DFT results

At the r2SCAN+rVV10 level, Mn$_3$Sb$_2$S$_6$ (space group C2, #5) shows a mass per unit volume of 3.99 g/cc, a ΔE vs. competing phases of 48 meV/atom and an E$_{coh}$ of 3.83 eV per atom. At the r2SCAN+rVV10 level, CuCrSe2 (space group R3m) shows a mass per unit volume of 6.03 g/cc, a ΔE vs. competing phases of 42 meV/atom and an E$_{coh}$ of 3.90 eV per atom. According to r2SCAN meta-GGA, W$_2$Os$_3$Be (space group P6$_3$/mmc, #194) has a mass per unit volume of 18.73 g/cc, a ΔE vs. competing phases of 301 meV/atom, an E$_{coh}$ of 7.19 eV per atom and a density of states at the Fermi energy of 0.75 per eV per atom. According to r2SCAN+U, CaSc2O4 (space group Fd-3m) has a mass per unit volume of 3.46 g/cc. Experimentally, CaSc2O4 (Pnma) has a density of 3.89 g/cm³. At the r2SCAN+D4 level, LiGeI$_3$ (space group Cm, #8) shows a mass per unit volume of 4.00 g/cc and a ΔE vs. competing phases of 66 meV/atom. According to r2SCAN meta-GGA, CoZnGe (space group Pnma, #62) has a mass per unit volume of 8.03 g/cc, a ΔE vs. competing phases of 136 meV/atom, an E$_{coh}$ of 3.30 eV per atom and a density of states at the Fermi energy of 0.37 per eV per atom. At the DFT (PBEsol) level, BaRuO4 (space group Pnma) shows a mass per unit volume of 5.25 g/cc. According to r2SCAN meta-GGA, HfCo$_3$ (space group Fm$\bar{3}$m, #225) has a mass per unit volume of 11.01 g/cc, a ΔE vs. competing phases of 162 meV/atom, an E$_{coh}$ of 5.21 eV per atom and a density of states at the Fermi energy of 1.09 per eV per atom.